Computed values

Q: What does r²SCAN give for As on Te's site next to a vacancy of Te in zinc-blende CdTe [F-43m] (charge +1, atom: As with 4 Cd at 2.54 to 2.61 Å, part of the defect)?
A: The net Bader charge on As in the ground state is -0.68 e.

Task: estimate the r²SCAN result for the As–vacancy pair (E center) in germanium (at the measured lattice, charge -1, atom: As with 3 Ge at 2.48 Å, part of the defect) (remark: the ground state's spin is unsure).
Answer: net Bader charge on As in the ground state -0.32 e

Q: What does r2SCAN on r2SCAN+rVV10 geometries give for a surface As atom (bonded to 3 Ga, and to Al of the adsorbate; 0.1 Å below the adsorbate-free surface's top heavy atom; one of 2 alike) beside the adsorbed product of the step AlMe3 → AlMe2* + Me* on bare GaAs (110) substrate (coverage 0.74 per nm²) (remark: the product may have lower forms)?
A: The As Bader charge (ground state) is -1.00 e, the atoms-in-molecules (AIM) charge on As with the core vacancy present and its charge counted is -0.95 e and the spread of initial-state As 3d5/2 binding-energy shifts over like sites (maximum minus minimum) is 0.22 eV.

Q: What does r²SCAN give for Zn on Ga's site next to a vacancy of As in CuAu-I ordered InGaAs2 [P-4m2] (In and Ga in alternate (001) planes (the real alloy is mostly random), charge 0, atom: As with 1 Zn at 2.39 Å, 1 Ga at 2.45 Å and 2 In at 2.61 Å, 2.4 Å from the defect) (remark: the vacancy's electrons may be shared out unevenly)?
A: The net Bader charge on As in the ground state is -0.72 e and the defect-induced change in the Bader charge on arsenic is -0.03 e.

Q: What does r²SCAN give for a defect pair of an Al monovacancy and Si substituting for Al in aluminum arsenide (charge -2, atom: As with 3 Al at 2.40 to 2.41 Å, 2.2 Å from the defect) (remark: leaves out electrons in basins with no nucleus)?
A: The net Bader charge on As in the ground state is -1.80 e and the defect-induced change in the Bader charge on arsenic is 0.19 e.